[r²SCAN] quartz (silica) in P3_221, no. 154, interstitial C, net spin 1 μB at charge +1 and 0 μB at charge 0 (remark: one charge is never the lowest (negative U); the same atoms are lower as another defect; such barriers missed their lab check, and real ones can be far lower): classical thermal barrier for hole capture from the 1D configuration-coordinate model, starting charge state 0 = 0.14 eV, Marcus barrier for hole capture in charge state 0 = 0.08 eV
[LDA] polar Pca2₁ phase of Hf0.5Zr0.5O2 with 6.25 cat.% Ti, stress-free, one quasi-random Hf15Zr15Ti2O64 cell, uniform polarization reversal with the polar and spacer layers swapping roles (remark: not checked against measurements): energy of the switched state relative to the initial state, with the dopant sites unchanged = -0.1 meV per formula unit, P_sp (half the switching charge along c) = 57.2 μC/cm²
[r2SCAN ΔSCF on r2SCAN+rVV10 geometries] hydroxylated monoclinic HfO2(-111), with 2.3 terminal OH and 2.3 bridging OH per nm², C atom (bonded to 2 O and C) of intact adsorbed acetic acid, coverage 0.76 per nm² (remark: its lab check passed, but had no case like this; at best metastable, as a reacted form is lower; less sure, as electrons probably drifted into a level that the hole pulls down): binding energy E_b of the carbon 1s level with respect to the vacuum level of the surface without adsorbates (calibrated to one measured line) = 294.32 eV
[r2SCAN+rVV10//PBE0-D3(BJ)] gas-phase reaction MoCl5 → MoCl4 + Cl: ΔH_r(T = 298 K) = 208.2 kJ mol⁻¹
[LAK on r2SCAN geometries] low-density amorphous InGaZnO4 (5.53 g/cm³), O atom (bonded to 1 In, 2 Ga and 1 Zn; 3.83 Å from the defect) at interstitial H (charge +1; as a hydroxyl; nearest metals In at 2.6 Å, In at 2.6 Å, Zn at 2.8 Å, Ga at 3.0 Å and Ga at 3.0 Å) (remark: such values missed their lab check; a learned potential made the glass): C_Q(¹⁷O) = -1.10 MHz
[r2SCAN-D4//PBE0-D3(BJ)] the gas-phase reaction InF3(NCMe) → InF3 + MeCN, NCMe: acetonitrile (remark: this method missed its lab check): enthalpy of bond dissociation at 298 K = 106.6 kJ mol⁻¹
[HSE06 at r2SCAN's lattice] diamond cubic Si in Fd-3m, Ga on Si's site next to interstitial C, charge 0, C2v symmetry: average C–Si bond length (2 bonds of the defect C, 64-site supercell, single k-point) = 1.815 angstrom
[optB88-vdW//rev-vdW-DF2] CN* dissociation to C* and N* on the Al/Rh termination of RhAl(110) (remark: not checked against measurements): ΔE of reaction with adsorbates at infinite separation = 1.41 eV
[PBEsol ΔSCF on r2SCAN+rVV10 geometries] Mo(110), with half a layer of O in threefold hollows (2×1), I atom (bonded to C, and to 2 Mo of the surface) of intact adsorbed EtI, coverage 0.89 per nm² (remark: its lab check passed, but had no case like this): I 3d5/2 core-level binding energy (CLBE, Fermi-level reference, aligned to one measured peak) = 620.51 eV
[PBEsol ΔSCF on r2SCAN+rVV10 geometries] p(2×2)-O/Ir(111) (0.25 ML, fcc hollow), F atom (bonded to B, and to Ir of the surface) of intact adsorbed BF3, coverage 0.98 per nm² (remark: not checked against measurements; a bond of the surface opens): F 1s core-level shift (CLS) from F bound to B in gas-phase BF3 after conversion to the vacuum scale by adding the adsorbate-free surface's work function = -4.63 eV
[r2SCAN+rVV10] CoCl2(10-14) with one added CoCl2 unit, reaction Co* + 2 Cl* + TMEDA(g) → CoCl2(TMEDA)(g) (TMEDA = tetramethylethylenediamine) at the added Co atom (originally bonded to 4 Cl), 1.49 nm² cell (remark: not checked against measurements): overall ΔE per removed atom = -0.97 eV
[r2SCAN + Boltzmann transport with a constant mean free path] CrB4 (chromium tetraboride) in Immm, no. 71, r2SCAN structure, axes a < b < c (remark: this method missed its lab check; the lattice has imaginary phonons at 295 K in one or more functionals; the bands' parts of the mean Hall coefficient nearly cancel, so unequal scattering could change even its sign; so anisotropic that a polycrystal's value can lie far from the mean): ordinary low-field Hall coefficient R_H for B ∥ a at 295 K (negative for electrons) = 6.69 ×10⁻¹⁰ m³/C, ordinary R_H at 295 K (H ∥ b, low-field limit, negative if electron-like) = -3.39 ×10⁻¹⁰ m³/C, weak-field ordinary Hall constant at 295 K for a c-axis field (positive if hole-like) = -21.4 ×10⁻¹⁰ m³/C, direction-averaged ordinary low-field Hall coefficient R_H at 295 K (negative for electrons) = -6.04 ×10⁻¹⁰ m³/C